DFT results

Compound  Symmetry  Case  Theory  Result
EuPd3  Pm-3m  (111) surface, 7.1 Å film  DFT (PBEsol)  near-E$_F$ spin polarization 79.94 %; largest local magnetic moment (spin contribution) 6.617 Bohr magnetons
HfWNbC3  P3m1, No. 156  N substituting for C (next to 3 Hf and 3 W), 8.33% N  MS0  DOS near E$_F$ (about ±0.4 eV) 0.307 states/eV per atom